First-principles data

Crystal	Symmetry	System	Theory	Remark	Result
(101)-oriented α-cristobalite SiO2 with a single-silanol surface concentration of 4.9 × 10¹⁴ cm⁻²	-	Hf atom (in C6H18HfMgN3O; bonded to O and 3 N) of the adsorbed product of the step Mg-O-H* + Hf(NMe2)4 → Mg-O-Hf(NMe2)3* + HNMe2 (earlier: MgCp2 binds at O-H and loses Cp as CpH, then H2O replaces the grafted group's Cp with OH, releasing CpH), coverage 0.61 per nm²	PBEsol ΔSCF on r²SCAN+rVV10 geometries	its lab check passed, but had no case like this; its calibration, in a metal, may not carry over; the product may have lower forms; less sure for a transition metal in a compound	Hf 4f7/2 BE (vs. E_vac of the adsorbate-free surface, one-point calibration to experiment) 20.61 eV
gas-phase dissociative electron attachment e⁻ + MgCl(NEt2) → Mg(NEt2) + Cl⁻	-	-	ωB97M-V//ωB97X-D3(BJ)	not checked against measurements	thermochemical threshold at 0 K 1.43 eV
pre-reactive complex for the protonolysis reaction ZnCl2 + N2H4 → Zn(NH2NH)Cl + HCl in the gas phase	-	singlet	ωB97X-D3(BJ)	-	Zn–Cl distance (bond broken in the reaction) 2.15 Å; Zn-Cl Mayer bond order (bond broken by the reaction) 0.96; H–N distance (bond broken in the reaction) 1.02 Å; H-N Mayer bond order (bond broken by the reaction) 0.97; Zn–N separation for the bond created by the reaction 2.12 Å; Mayer bond order for the zinc–nitrogen bond established in the course of the reaction 0.45
the gas-phase dissociative ionization e⁻ + CuCl(PF3) → Cu(PF3)⁺ + Cl + 2 e⁻	-	-	r²SCAN-D4//ωB97X-D3(BJ)	not checked against measurements	thermochemical threshold at 0 K 11.80 eV
amorphous oxide with a metal composition of In:Ga:Zn = 1:3:2	-	H atom (of a hydroxyl; nearest O at 0.985 and 2.14 Å; its O has Ga at 2.01 Å (which has 5 O), Zn at 2.14 Å (4 O), In at 2.33 Å (6 O)) at interstitial H (charge +1; as a hydroxyl; nearest metals Ga at 2.5 Å, Zn at 2.7 Å, In at 2.8 Å, Ga at 3.4 Å and Ga at 3.4 Å)	HSE06 on r²SCAN geometries	such values missed their lab check, which had only other elements; a learned potential made the glass	²H quadrupolar coupling constant (C_Q) 0.243 MHz; η (EFG) 0.03
pristine iridium (111) substrate	-	surface Ir atom (bonded to 9 Ir, and to N of the adsorbate; 0.1 Å above the adsorbate-free surface's top heavy atom) beside intact adsorbed NH3, coverage 0.98 per nm²	r²SCAN ΔSCF on r²SCAN+rVV10 geometries	-	Ir 4f7/2 binding energy (referenced to the Fermi level, calibrated to one measured line) 60.74 eV; Ir 4f7/2 relative binding energy (substrate line set to zero) -0.07 eV; Ir 4f7/2 initial-state shift vs. the substrate line -0.17 eV; final-state relaxation term in BE(Ir 4f7/2) − BE(substrate Ir 4f7/2) 0.10 eV
gaseous FeO(OH)	-	name: hydroxooxoiron	B2GP-PLYP-D3(BJ)//ωB97X-D3(BJ)	not checked against measurements	anion VDE 2.07 eV
clean (0001) surface of ruthenium	-	reaction Ru(chd)(CO)3 → Ru(chd)(CO)2* + CO* (Ru(chd)(CO)3 = tricarbonyl(1,3-cyclohexadiene)ruthenium) at a full inhibitor layer of pyridine (bound by pyridine → pyridine*; 2.5 per nm²), less one molecule per cell,, 1.57 nm² cell, gas at 10 Pa	transition-state theory on rev-vdW-DF2//r²SCAN+rVV10	not checked against measurements; from a constrained structure, not a true saddle; other bonds change too; with estimated vibrations	log10 of the site-normalised net rate (s⁻¹) at 150 °C, parallel reactions not considered 4.2; log10 of the site-normalised net rate (s⁻¹) at 250 °C, parallel reactions not considered 4.1; log10 of the site-normalised net rate (s⁻¹) at 350 °C, parallel reactions not considered 4.1
monoclinic ZrO2	P21/c	C on O's site next to C on O's site, charge +2, at a 3-fold site of O, C1 symmetry, atom: the other of the defect's two C, with 1 C and 3 Zr as neighbours	r2SCAN	the structure may be metastable in r2SCAN	Einstein frequency along the stiffest axis (all other atoms fixed) 1375 cm^-1; ν̃_E (intermediate-stiffness axis, all other atoms fixed) 435 cm^-1; Einstein wavenumber along the softest principal axis (all other atoms fixed) 380 cm^-1
W(110)–amorphous Al2O3–W(110) junction with O added at an areal density of 6.2 nm⁻²	-	O atom (bonded to 3 Al at 1.76 to 1.84 Å; 5.3 Å into the amorphous Al2O3 from the electrode's outer plane) in a stack	PBEsol ΔSCF on r²SCAN geometries	atoms' shifts narrowly missed their lab check; one small model of the interface; the stack has a lower, rebuilt form; the shift's zero is unsure by a few tenths of an eV	EB − ⟨EB⟩ for O 1s (average taken in amorphous Al2O3, 3–5.5 Å from the metal) 0.23 eV; initial-state contribution to the O 1s core-level shift relative to the mean line in the amorphous Al2O3 at 3 to 5.5 Å from the metal -0.02 eV; final-state part of the O 1s CLS (vs. a-Al2O3 mean, 3–5.5 Å from the metal) 0.25 eV
H-covered InN(0001)	-	reaction SiH4(g) + H* → SiH3* + H2(g) (exchange with a surface group; the molecule's Si atom gives one of its own H atoms to the leaving group, and takes the surface's) at a surface In atom, H on three top atoms in four, 1.30 nm² cell	r²SCAN+rVV10	-	bond distance of the new Si-In bond in the product state 2.59 Å; bond distance of the new Si-H bond in the product state 1.49 Å
the reaction Ni(acac)2* + H* → Ni(acac)* + Hacac* on Ni(111)	-	Hacac: acetylacetone (enol), acac: acetylacetonate	optB88-vdW//rev-vdW-DF2	this method puts whole depositions too far uphill	reaction energy at infinite separation of the adsorbed species 0.71 eV
a 4-atom Ni cluster on TiN(111), with a full layer of NH in the places of the next N	-	unreacted with the surface	RPBE	the same calculation in r2SCAN+rVV10 missed its lab check; an idealized termination	energy of the heaped or upright form less the flat-lying form 0.53 eV
W on Ga's site with added F near the interface of amorphous SiO2 on amorphous InGaZnO4 (model 2)	-	4.0 Å into the amorphous InGaZnO4 from interface 1	r2SCAN	one site in one model; includes a wider rearrangement of the stack; an unsure charge correction; not checked against measurements	detachment energy of fluorine as a free atom when the Fermi level lies at the valence band edge of amorphous InGaZnO4 2.95 eV; fluorine binding energy (positive when bound, relative to the free atom) for a midgap Fermi level in amorphous InGaZnO4 3.71 eV; E_bind of F (isolated-atom reference, positive = stable against loss of the atom), EF at the amorphous InGaZnO4 CBM 4.46 eV
perovskite SrTiO3 with 1 Mg for Sr in 8 formula units	-	stress-free, space group Amm2, pseudocubic axes a ≤ b ≤ c, single domain at 0 K and fixed strain	r²SCAN+rVV10 with PBEsol's Born charges and ε∞	this method missed its lab check; the cell is polar, so this may be a frozen ferroelectric's response; omits the quantum motion that keeps real SrTiO3 non-polar	lowest principal static k-value 35.2; intermediate principal static dielectric constant 59.6; largest eigenvalue of the static dielectric tensor 156
aqueous-phase rupture of the Ge–O linkage in Ge(OH)3-OSi(OH)3, a cluster mimicking the oxide on SiGe, by the HF2⁻ anion	-	3 further explicit waters, etchant at 1 mol/L, associative path	ωB97M-V/SMD//B3LYP-D4	this method missed its lab check	gas-phase electronic energy component of the Gibbs free energy of activation at 25 °C 47.5 kJ/mol; solvation part of ΔG_act (continuum model, T = 25 °C) -15.1 kJ/mol; ΔZPVE term in ΔG‡ (25 °C) -5.7 kJ/mol; thermal contribution to the activation enthalpy (excluding zero-point energy) at 25 °C -3.2 kJ/mol; entropy term (-TΔS) of the free energy barrier at 25 °C 6.9 kJ/mol
Mo(CH2CHCH2)(CO)2* → Mo(CH2CHCH2)(CO)* + CO* on Mo(321)	-	-	RPBE//rev-vdW-DF2	this method puts whole depositions too far uphill	reaction energy at infinite separation of the adsorbed species -0.06 eV
amorphous InGaZnO4 quenched at 270 K/ps	-	O atom (bonded to 2 In, 1 Ga and 1 Zn at 1.88 to 2.22 Å), defect-free, quenched sample 8	r²SCAN with semicore states	such values missed their lab check; a learned potential made the glass	¹⁷O C_Q -3.71 MHz
an isolated pair of neutral Ca and Ru atoms	-	lowest electronic state found, relative to the separate atoms	scalar-relativistic CCSD(T)	not checked against measurements	pair potential V(r) at r = 1.3 Å 25.10 eV; pair potential V(r) at r = 1.4 Å 14.57 eV; pair potential V(r) at r = 1.5 Å 8.015 eV; pair potential V(r) at r = 1.6 Å 4.119 eV; pair potential V(r) at r = 1.8 Å 0.943 eV
pseudomorphic V/Rh(100)	-	-	r²SCAN+rVV10	-	misfit strain εm of the film, referenced to its own bcc (100) (tensile positive) -10.0 %; equi-biaxial in-plane strain referenced to volume-matched fcc (100) (positive = tensile) 1.1 %
antipolar Pbca phase of Hf0.5Zr0.5O2 with 12.5% of the cations replaced by La, another 6.25% by Ti and 3.12% of the O atoms removed for charge compensation	-	stress-free, one quasi-random Hf13Zr13La4Ti2O62 cell	r²SCAN+rVV10	-	V per cation 34.51 Å^3
amorphous TiO2 with 4.1 OH/nm²	-	reaction O-H* + Mo(PhEt)2 → O-Mo(PhEt)(PhEt·H)* (Mo(PhEt)2 = bis(ethylbenzene)molybdenum), 1.46 nm² cell, gas at 10 Pa	transition-state theory on HSE06-D3(BJ)//r²SCAN+rVV10	r2SCAN+rVV10 missed its lab check on sticking probabilities; a lower path may exist; a spin crossing wasn't calculated; a structure isn't fully relaxed; an electron probably moves on adsorption; its electronic state is in doubt; one patch of a glass that a learned potential made; the adsorbed molecule is an ion; the path was followed in a higher electronic state	Arrhenius activation energy Ea with the adsorbed state as initial state, T = 250 °C 1.87 eV; log10 k_fwd (k_fwd in s⁻¹, adsorbed reactant) at 250 °C -5.6; log10 of the forward rate per site in s⁻¹ at 250 °C, ignoring the reverse reaction -5.6
MoO2(NH)Br2* decomposition to MoO2(NH)Br* + Br* over Mo/N-terminated β-Mo2N(001)	-	-	harmonic transition-state theory on rev-vdW-DF2	this method missed its lab check on barriers	base-10 logarithm of the forward reaction rate constant in s⁻¹ at 200 °C 12.5; base-10 logarithm of the forward reaction rate constant in s⁻¹ at 300 °C 12.6; base-10 logarithm of the forward reaction rate constant in s⁻¹ at 400 °C 12.6
Hf(MeCp)2Me(OMe) adsorbed on Si(100)-(2×1), with one Cl on each dimer atom	-	coverage 0.42 per nm², reacted: split into HfC13H17OCl (with Cl from the surface, unbound) and CH3 (on Si), 1 Hf-C bond opened	r²SCAN+rVV10	not checked against measurements; other products may be lower	energy of reactive adsorption from the gas phase, negative for exothermic adsorption -1.88 eV